DFT results

At the r2SCAN+rVV10 level, the (0001) surface of Nb$_3$Te$_4$ (P6$_3$/m, hexagonal) (film thickness 3.6 Å) shows a work function of 4.3 eV. According to PBE+D3, the (11$\bar{2}$0) surface of BiSb$_3$ (R3m, rhombohedral) (film thickness 4.4 Å) has a work function of 4.1 eV. At the LDA level, a (010)-cut slab of TiSi (~9 Å thick, outermost Si replaced by C) shows a work function of 3.0 eV. At the PBEsol level, a neutral In vacancy in a sheet of GeIn2Te4 (28-atom cell) (remark: doubtful) shows a work function of 5.2 eV. According to PBEsol, a Li-for-Zn substitution in a sheet of ZnIn$_2$S$_4$ (substitution level 1/4) (remark: doubtful) has a work function of 6.3 eV. At the vdW-DF-C09 level, the (010) surface of TiNbO$_4$ (Cmmm, orthorhombic) (film thickness 10.2 Å) shows a work function of 4.2 eV. According to PBEsol, the (110) surface of FeSi-type PtGa (film thickness 3.5 Å) has a work function of 4.7 eV. At the WC level, a (0001)-cut slab of AuAg$_3$ (~9 Å thick, outermost Ag replaced by Pt) shows a work function of 5.6 eV.